First-principles data

BiInO2 (P6_3/mmc, no. 194) (under biaxial strain of -3.6% in the (11-20) plane) was studied in HSE06 hybrid DFT, where its lowest zone-center optical phonon frequency (negative if imaginary) equals 28.76 cm^-1.